CuRu4Ni3 (P2/m) by DFT-HSE06 (remark: without LO-TO splitting) => highest optical phonon frequency at Γ 261 cm⁻¹